At the r2SCAN with semicore states level, an O atom (bonded to 1 In, 1 Ga and 2 Zn at 1.86 to 2.25 Å) in amorphous InGaZnO4 of low density (5.53 g/cm³) (defect-free, quenched sample 6) (remark: such values missed their lab check; a learned potential made the glass; the sign means little, as η is near 1) shows a quadrupole coupling C_Q of ¹⁷O of 3.05 MHz.